DFT results

V2Tl (I4/mmm, tetragonal) / DFT (LDA) / near-Fermi-level density of states (DOS, window half-width ≈ 0.2 eV): 0.721 states/eV per atom / mean Fermi velocity ⟨vF⟩: 3.416 10⁵ m/s
gray As (R-3m), -2% uniaxial strain along [11-20] / LDA (VWN) / near-Fermi-level density of states (DOS, window half-width ≈ 0.2 eV): 0.123 states/eV per atom
LaMg6Al2 (P4/mmm) / OFR2 / near-Fermi-level density of states (DOS, window half-width ≈ 0.2 eV): 0.376 states/eV per atom
Ba2ZnGe (Amm2, orthorhombic), in the Ba2SnGe lattice / DFT-PBEsol / near-Fermi-level density of states (DOS, window half-width ≈ 0.2 eV): 0.903 states/eV per atom / mean Fermi velocity ⟨vF⟩: 2.077 10⁵ m/s
MgTiRuIr (F-43m, cubic), -2% isotropic strain within the (111) plane / r2SCAN+rVV10 / near-Fermi-level density of states (DOS, window half-width ≈ 0.2 eV): 0.636 states/eV per atom / mean Fermi velocity ⟨vF⟩: 4.768 10⁵ m/s / strain energy Es: 12.64 meV atom⁻¹ / average in-plane normal stress (+ tensile, − compressive): -7.148 GPa
Ti5Cr (P4/mmm, tetragonal) / WC / near-Fermi-level density of states (DOS, window half-width ≈ 0.2 eV): 1.793 states/eV per atom
RuCuP (F-43m) / HSEsol / near-Fermi-level density of states (DOS, window half-width ≈ 0.2 eV): 0.380 states/eV per atom / mean Fermi velocity ⟨vF⟩: 7.871 10⁵ m/s
Ta2NbAsP2 (Amm2, orthorhombic), uniaxial [001] strain of -2% / TM / near-Fermi-level density of states (DOS, window half-width ≈ 0.2 eV): 0.148 states/eV per atom / strain energy Es: 4.543 meV atom⁻¹ / uniaxial normal stress (compression negative): -4.388 GPa
VSi2 (Fddd) / r2SCAN+rVV10 / near-Fermi-level density of states (DOS, window half-width ≈ 0.2 eV): 0.423 states/eV per atom
LaYZn2In2 (P-3m1) / DFT (LDA) / near-Fermi-level density of states (DOS, window half-width ≈ 0.2 eV): 0.624 states/eV per atom
Nb2Pt (I4/mcm), at 3 GPa / WC / near-Fermi-level density of states (DOS, window half-width ≈ 0.2 eV): 0.959 states/eV per atom
La2NiSi3 (Pmm2, orthorhombic) / hybrid DFT (HSE06) / near-Fermi-level density of states (DOS, window half-width ≈ 0.2 eV): 0.294 states/eV per atom
Sc2TiRh3 (P4/mmm) / r2SCAN+SOC / near-Fermi-level density of states (DOS, window half-width ≈ 0.2 eV): 0.675 states/eV per atom
Hg4LaCd (P4/mmm, tetragonal), in the Mg4LaCd lattice / DFT (r2SCAN) / near-Fermi-level density of states (DOS, window half-width ≈ 0.2 eV): 0.459 states/eV per atom
LaAg2GeSi (I4mm, tetragonal) / HISS / near-Fermi-level density of states (DOS, window half-width ≈ 0.2 eV): 0.189 states/eV per atom
L12 MnNi3, uniaxial [001] strain of +2% / DFT (r2SCAN) / near-Fermi-level density of states (DOS, window half-width ≈ 0.2 eV): 0.489 states/eV per atom / mean Fermi velocity ⟨vF⟩: 4.648 10⁵ m/s / near-EF spin polarization: -26.53 % / largest atomic spin magnetic moment: 3.627 Bohr magnetons / strain energy Es: 2.346 meV atom⁻¹ / uniaxial normal stress (compression negative): 3.394 GPa [measured: unstrained MnNi3 (Pm-3m): ordered moment = 3.15 μB (for Mn, atomically ordered alloy, approximate value)]